CaTiTa(PO4)3 (R3c, rhombohedral) by r²SCAN+U => ΔHf -2.9 eV atom⁻¹